Calculated properties

AlN(0001) with three NH<sub>2</sub> and one NH<sub>3</sub> per four surface Al atoms, reaction N-H* + MoO2Cl2 → N-MoO2Cl* + HCl, cell footprint 1.00 nm² by rev-vdW-DF2//r2SCAN+rVV10 (remark: r2SCAN+rVV10 missed its lab check on barriers; a higher saddle may lie on the way; a lower path may exist; other bonds change too; the polar slab has an unscreened field; the saddle may be that of another motion) → E<sub>TS</sub> − E(separated reactants) 0.02 eV